First-principles data

r²SCAN gives grain-boundary In in fcc Cu, S11 (113)[1-10] symmetric tilt boundary (A = 0.85 nm² per solute) (remark: not checked against measurements) a free-surface segregation energy from a substitutional site in bulk Cu (negative if bound) (solute at its most stable site on either fracture surface) of -1.31 eV.